bare Ag(111) surface, reaction H2O → OH* + H* (dissociative adsorption), 1.15 nm² slab cell / r2SCAN+rVV10 / d(H–O) at the TS (bond cleaved): 1.57 Å / lower limit of the transition-state imaginary frequency: 1087 cm^-1